Si, Zn interstitial (Zn_i), q = +1, 1 unpaired spin, without phonon-carrier scattering / PBEsol (partly with r²SCAN force constants) + T-matrix and Boltzmann transport (remark: the same calculation in r2SCAN missed its lab check on dopants that give free carriers; leaves out scattering by the defect's spin or reorientation) / phonon thermal conductivity at 300 K and a defect density of 1 × 10¹⁷ cm⁻³: 131 W/(m·K) / phononic thermal conductivity at 300 K with 1 × 10¹⁸ defects per cubic centimeter: 127 W/(m·K) / phonon thermal conductivity at 300 K and a defect density of 1 × 10¹⁹ cm⁻³: 108 W/(m·K) / kph (300 K, defect conc. 1e20 cm⁻³): 65.1 W/(m·K) / κ_lat(300 K) at a defect concentration of 1×10²¹ cm⁻³: 26.0 W/(m·K)
InAs, Fe substituting for In (Fe_In), neutral defect with 5 unpaired electrons, concentration 1 × 10²⁰ cm⁻³ / HSE06 (partly with r²SCAN force constants) + T-matrix and Boltzmann transport (remark: the same calculation in r2SCAN missed its lab check; leaves out scattering by the defect's spin or reorientation) / phonon thermal conductivity kph at 300 K for a Casimir length of 20 nm: 3.04 W/(m·K) / phonon thermal conductivity kph at 300 K for a Casimir length of 100 nm: 6.60 W/(m·K) / phonon thermal conductivity kph at 300 K for a Casimir length of 1000 nm: 13.5 W/(m·K)
cubic In2O3, Ag substituting for In (Ag_In), In site with C2 symmetry, neutral charge state, defect concentration 1 × 10²⁰ cm⁻³ / HSE06 (partly with r²SCAN force constants) + T-matrix and Boltzmann transport (remark: the same calculation in r2SCAN missed its lab check; the change in the bonds probably reaches beyond the atoms calculated) / phonon thermal conductivity kph at 300 K for a Casimir length of 20 nm: 3.65 W/(m·K) / phonon thermal conductivity kph at 300 K for a Casimir length of 100 nm: 5.97 W/(m·K) / phonon thermal conductivity kph at 300 K for a Casimir length of 1000 nm: 9.86 W/(m·K)
alpha-Ga2O3 (R-3c), Fe on Ga's site, neutral, 5 unpaired electrons, averaged over directions / r²SCAN + T-matrix and Boltzmann transport (remark: this method missed its lab check; leaves out scattering by the defect's spin or reorientation) / phonon thermal conductivity at 300 K and a defect density of 1 × 10¹⁷ cm⁻³: 16.3 W/(m·K) / phononic thermal conductivity at 300 K with 1 × 10¹⁸ defects per cubic centimeter: 16.3 W/(m·K) / phonon thermal conductivity at 300 K and a defect density of 1 × 10¹⁹ cm⁻³: 16.3 W/(m·K) / kph (300 K, defect conc. 1e20 cm⁻³): 16.3 W/(m·K) / κ_lat(300 K) at a defect concentration of 1×10²¹ cm⁻³: 15.6 W/(m·K)
BN (F-43m), In on B's site, neutral, 1e20 defects/cm³ / r²SCAN + T-matrix and Boltzmann transport (remark: this method missed its lab check) / phonon thermal conductivity kph at 300 K for a Casimir length of 20 nm: 55.4 W/(m·K) / phonon thermal conductivity kph at 300 K for a Casimir length of 100 nm: 132 W/(m·K) / phonon thermal conductivity kph at 300 K for a Casimir length of 1000 nm: 214 W/(m·K)
AlN, Pb substituting for Al (Pb_Al), defect charge +1, conc. 1E20 cm-3, w/o free-carrier scattering, directional avg. / r²SCAN + T-matrix and Boltzmann transport (remark: this method missed its lab check on dopants that give free carriers; the defect's scattering is probably a little low) / phonon thermal conductivity kph at 300 K for a Casimir length of 20 nm: 29.3 W/(m·K) / phonon thermal conductivity kph at 300 K for a Casimir length of 100 nm: 60.4 W/(m·K) / phonon thermal conductivity kph at 300 K for a Casimir length of 1000 nm: 88.0 W/(m·K)
wurtzite BeO (P63mc), Mg substituting for Be (Mg_Be), defect charge -2, conc. 1E20 cm-3, w/o free-carrier scattering, directional avg. / PBEsol (partly with r²SCAN force constants) + T-matrix and Boltzmann transport (remark: the same calculation in r2SCAN missed its lab check on dopants that give free carriers; the defect's scattering is probably a little low) / phonon thermal conductivity kph at 300 K for a Casimir length of 20 nm: 34.0 W/(m·K) / phonon thermal conductivity kph at 300 K for a Casimir length of 100 nm: 57.7 W/(m·K) / phonon thermal conductivity kph at 300 K for a Casimir length of 1000 nm: 76.8 W/(m·K)
monoclinic HfO2 (P21/c), F substituting for O (F_O), 3-fold O site, q = +1, 1e20 cm⁻³ defects, no phonon-carrier scattering, a < b < c setting / PBEsol (partly with r²SCAN force constants) + T-matrix and Boltzmann transport (remark: the same calculation in r2SCAN missed its lab check on dopants that give free carriers; the defect's scattering is probably a little low; the host's anharmonic force constants fit less well than usual) / κL along a at 300 K: 12.6 W/(m·K) / lattice contribution to the thermal conductivity along [010] at 300 K: 14.5 W/(m·K) / phonon thermal conductivity normal to the (001) plane at 300 K: 10.9 W/(m·K)
4H-SiC (P63mc), V on C's site, 4H polytype, quasi-cubic (k) C site, neutral, 3 unpaired electrons, V relaxed off the site, like an interstitial beside a vacancy, 1e20 defects/cm³ / HSE06 (partly with r²SCAN force constants) + T-matrix and Boltzmann transport (remark: the same calculation in r2SCAN missed its lab check; leaves out scattering by the defect's spin or reorientation; from a small supercell, whose images affect the defect strongly) / lattice thermal conductivity perpendicular to the c axis at 300 K: 188 W/(m·K) / lattice thermal conductivity along the c axis at 300 K: 174 W/(m·K)
diamond (C), Cl at a substitutional site (Cl_C), charge state +1, free-carrier scattering neglected, defect concentration 1 × 10²⁰ cm⁻³ / PBEsol (partly with r²SCAN force constants) + T-matrix and Boltzmann transport (remark: the same calculation in r2SCAN missed its lab check on dopants that give free carriers; from a small supercell, whose images affect the defect strongly; the force constants are rough) / phonon thermal conductivity kph at 300 K for a Casimir length of 20 nm: 57.5 W/(m·K) / phonon thermal conductivity kph at 300 K for a Casimir length of 100 nm: 132 W/(m·K) / phonon thermal conductivity kph at 300 K for a Casimir length of 1000 nm: 226 W/(m·K)
beta-Si3N4, Ge substituting for Si (Ge_Si), charge state 0, orientational average / HSE06 (partly with r²SCAN force constants) + T-matrix and Boltzmann transport (remark: the same calculation in r2SCAN missed its lab check; this method makes the pure crystal's conductivity far too high) / phonon thermal conductivity at 300 K and a defect density of 1 × 10¹⁷ cm⁻³: 204 W/(m·K) / phononic thermal conductivity at 300 K with 1 × 10¹⁸ defects per cubic centimeter: 201 W/(m·K) / phonon thermal conductivity at 300 K and a defect density of 1 × 10¹⁹ cm⁻³: 179 W/(m·K) / kph (300 K, defect conc. 1e20 cm⁻³): 108 W/(m·K) / κ_lat(300 K) at a defect concentration of 1×10²¹ cm⁻³: 44.2 W/(m·K)
GaAs, Al interstitial (Al_i), q = +1, no scattering by free electrons or holes / HSE06 (partly with r²SCAN force constants) + T-matrix and Boltzmann transport (remark: the same calculation in r2SCAN missed its lab check on dopants that give free carriers; the defect's scattering is probably a little low) / phonon thermal conductivity at 300 K and a defect density of 1 × 10¹⁷ cm⁻³: 46.1 W/(m·K) / phononic thermal conductivity at 300 K with 1 × 10¹⁸ defects per cubic centimeter: 45.4 W/(m·K) / phonon thermal conductivity at 300 K and a defect density of 1 × 10¹⁹ cm⁻³: 40.4 W/(m·K) / kph (300 K, defect conc. 1e20 cm⁻³): 24.9 W/(m·K) / κ_lat(300 K) at a defect concentration of 1×10²¹ cm⁻³: 10.9 W/(m·K)
MgO, As substituting for Mg (As_Mg), charge state +1, free-carrier scattering neglected, defect concentration 1 × 10²⁰ cm⁻³ / PBEsol (partly with r²SCAN force constants) + T-matrix and Boltzmann transport (remark: the same calculation in r2SCAN missed its lab check on dopants that give free carriers; the defect's scattering is probably a little low) / lattice thermal conductivity at 300 K with defect scattering from force-constant changes only: 47.4 W/(m·K)
alpha-Al2O3 (R-3c), Hf on Al's site, neutral, 1 unpaired electron, 1e20 defects/cm³ / r²SCAN + T-matrix and Boltzmann transport (remark: this method missed its lab check; leaves out scattering by the defect's spin or reorientation; may not be converged in the phonon mesh) / lattice thermal conductivity perpendicular to the c axis at 300 K: 26.4 W/(m·K) / lattice thermal conductivity along the c axis at 300 K: 27.9 W/(m·K)
cubic BAs (F-43m), interstitial Zn, charge +2, no free-carrier scattering, 1e20 defects/cm³ / HSE06 (partly with r²SCAN force constants) + T-matrix and Boltzmann transport (remark: the same calculation in r2SCAN missed its lab check on dopants that give free carriers) / phonon thermal conductivity at 300 K including only the defect's force-constant perturbation and not its mass: 186 W/(m·K)
ZnInGaO4 (R3m), P substituting for Zn (P_Zn), orientationally averaged, ordered configuration, 1×10²⁰ cm⁻³ defects in the +3 charge state, without scattering by free carriers / r²SCAN + T-matrix and Boltzmann transport (remark: this method missed its lab check on dopants that give free carriers; the defect's scattering is probably a little low; the real, disordered material conducts heat much less well) / phonon thermal conductivity kph at 300 K for a Casimir length of 20 nm: 4.26 W/(m·K) / phonon thermal conductivity kph at 300 K for a Casimir length of 100 nm: 6.64 W/(m·K) / phonon thermal conductivity kph at 300 K for a Casimir length of 1000 nm: 10.9 W/(m·K)
InP, Al substituting for In (Al_In), neutral defects at 1e20 cm⁻³ / r²SCAN + T-matrix and Boltzmann transport (remark: this method missed its lab check) / phonon thermal conductivity kph at 300 K for a Casimir length of 20 nm: 3.96 W/(m·K) / phonon thermal conductivity kph at 300 K for a Casimir length of 100 nm: 9.15 W/(m·K) / phonon thermal conductivity kph at 300 K for a Casimir length of 1000 nm: 20.0 W/(m·K)
GaSb, B substituting for Sb (B_Sb), q = -2, no scattering by free electrons or holes / HSE06 (partly with r²SCAN force constants) + T-matrix and Boltzmann transport (remark: the same calculation in r2SCAN missed its lab check on dopants that give free carriers; the defect's scattering is probably a little low) / phonon thermal conductivity at 300 K and a defect density of 1 × 10¹⁷ cm⁻³: 40.8 W/(m·K) / phononic thermal conductivity at 300 K with 1 × 10¹⁸ defects per cubic centimeter: 40.4 W/(m·K) / phonon thermal conductivity at 300 K and a defect density of 1 × 10¹⁹ cm⁻³: 37.8 W/(m·K) / kph (300 K, defect conc. 1e20 cm⁻³): 25.6 W/(m·K) / κ_lat(300 K) at a defect concentration of 1×10²¹ cm⁻³: 10.1 W/(m·K)
GaN, Ge substituting for Ga (Ge_Ga), defect charge +1, conc. 1E20 cm-3, w/o free-carrier scattering, directional avg. / HSE06 (partly with r²SCAN force constants) + T-matrix and Boltzmann transport (remark: the same calculation in r2SCAN missed its lab check on dopants that give free carriers; the defect's scattering is probably a little low) / phonon thermal conductivity kph at 300 K for a Casimir length of 20 nm: 20.2 W/(m·K) / phonon thermal conductivity kph at 300 K for a Casimir length of 100 nm: 55.0 W/(m·K) / phonon thermal conductivity kph at 300 K for a Casimir length of 1000 nm: 125 W/(m·K)
Ge, Zr at a substitutional site (Zr_Ge), 1×10²⁰ cm⁻³ neutral defects, Zr displaced from the lattice site after relaxation / HSE06 (partly with r²SCAN force constants) + T-matrix and Boltzmann transport (remark: the same calculation in r2SCAN missed its lab check; from a small supercell, whose images affect the defect strongly) / κ_lat at 300 K with the defects modeled as pure mass disorder: 64.8 W/(m·K) / lattice thermal conductivity at 300 K with defect scattering from force-constant changes only: 31.3 W/(m·K)
AlAs, Si substituting for As (Si_As), q = -1, no scattering by free electrons or holes / r²SCAN + T-matrix and Boltzmann transport (remark: this method missed its lab check on dopants that give free carriers; the defect's scattering is probably a little low) / phonon thermal conductivity at 300 K and a defect density of 1 × 10¹⁷ cm⁻³: 100 W/(m·K) / phononic thermal conductivity at 300 K with 1 × 10¹⁸ defects per cubic centimeter: 99.7 W/(m·K) / phonon thermal conductivity at 300 K and a defect density of 1 × 10¹⁹ cm⁻³: 93.1 W/(m·K) / kph (300 K, defect conc. 1e20 cm⁻³): 64.8 W/(m·K) / κ_lat(300 K) at a defect concentration of 1×10²¹ cm⁻³: 27.1 W/(m·K)
zinc-blende Ge0.5Si0.5, Sb substituting for Si (Sb_Si), ordered cell, defect charge +1, defect density 1e20 cm⁻³, scattering by free carriers not included / HSE06 (partly with r²SCAN force constants) + T-matrix and Boltzmann transport (remark: the same calculation in r2SCAN missed its lab check on dopants that give free carriers; the real, disordered material conducts heat much less well) / phonon thermal conductivity kph at 300 K for a Casimir length of 20 nm: 8.67 W/(m·K) / phonon thermal conductivity kph at 300 K for a Casimir length of 100 nm: 18.6 W/(m·K) / phonon thermal conductivity kph at 300 K for a Casimir length of 1000 nm: 32.7 W/(m·K)
rutile SnO2 (P42/mnm), P substituting for Sn (P_Sn), defect charge +1, conc. 1E20 cm-3, w/o free-carrier scattering, directional avg. / r²SCAN + T-matrix and Boltzmann transport (remark: this method missed its lab check on dopants that give free carriers; the defect's scattering is probably a little low) / phonon thermal conductivity kph at 300 K for a Casimir length of 20 nm: 9.93 W/(m·K) / phonon thermal conductivity kph at 300 K for a Casimir length of 100 nm: 17.9 W/(m·K) / phonon thermal conductivity kph at 300 K for a Casimir length of 1000 nm: 28.0 W/(m·K)
zinc-blende GaP (F-43m), In on Ga's site, neutral, 1e20 defects/cm³ / PBEsol (partly with r²SCAN force constants) + T-matrix and Boltzmann transport (remark: the same calculation in r2SCAN missed its lab check) / κ_lat at 300 K with the defects modeled as pure mass disorder: 58.0 W/(m·K) / lattice thermal conductivity at 300 K with defect scattering from force-constant changes only: 80.3 W/(m·K)